Computed values

| Crystal | Symmetry | Case | Theory | Electron effective mass m* [m_0] |
|---|---|---|---|---|
| BiMnS3 | C2/m | +1.5% biaxial strain in the (010) plane | rev-vdW-DF2 | 0.59 |